According to r2SCAN meta-GGA, interstitial helium (Heᵢ) in MoN (Pnma, #62) (in equilibrium with helium at 1 bar, assuming no compound precipitates) (remark: not checked against measurements; the defect's cell may have distorted, which slightly raises its energy) has a log10 of the equilibrium concentration of dissolved He in atoms per host atom at 100 °C of -64.8, a log10 of the equilibrium concentration of dissolved He in atoms per host atom at 400 °C of -39.0 and a log10 of the equilibrium concentration of dissolved He in atoms per host atom at 800 °C of -27.1.